Computed values

At the r2SCAN on r2SCAN+rVV10 geometries level, intact adsorbed MoOCl4 on (111) face of TiN with a full O adlayer, one-third H-capped, occupying the positions of the missing next N layer (adsorbed at a surface density of 1.08 × 10¹⁴ per cm²) (remark: an idealized termination; a bond of the surface opens) shows a work function Φ of the adsorbate/substrate system of 5.69 eV.
According to r2SCAN on r2SCAN+rVV10 geometries, intact adsorbed NO on clean CoSi2(111) surface with Si–Co–Si trilayer termination (adsorbed at a surface density of 0.91 × 10¹⁴ per cm²) has a work function Φ of the adsorbate/substrate system of 5.29 eV.
According to r2SCAN on r2SCAN+rVV10 geometries, reacted SiHCl3 (split into Cl2Si (on Ir and O), H (on O) and Cl (on Ir)) on (2×2) phase of fcc-site O on Ir(111) at 1/4 ML coverage (adsorbed at a surface density of 0.98 × 10¹⁴ per cm²) (remark: other products may be lower) has a work function Φ of the adsorbate/substrate system of 5.67 eV.
According to r2SCAN on r2SCAN+rVV10 geometries, reacted SiMe3F (split into C2H6FSi (on Ru) and CH3 (on Ru)) on uncovered (0001) face of ruthenium (adsorbed at a surface density of 0.99 × 10¹⁴ per cm²) (remark: other products may be lower) has a work function Φ of the adsorbate/substrate system of 4.33 eV.